{"formula": "amorphous HfO2 with 6.7 OH groups/nm²", "case": "Cl atom (in Cl3Ge; bonded to Ge; one of 3 alike) of reacted GeCl4 (split into Cl3Ge (on O) and Cl (on Hf)), 0.84 nm⁻² coverage", "xc": "r²SCAN ΔSCF on r²SCAN+rVV10 geometries", "remark": "its lab check passed, but had no case like this; one small patch, and a learned potential made the glass; other products may be lower", "core-level Cl 2p3/2 binding energy (from the vacuum level of the adsorbate-free surface, calibrated to one measured line) [eV]": 204.67}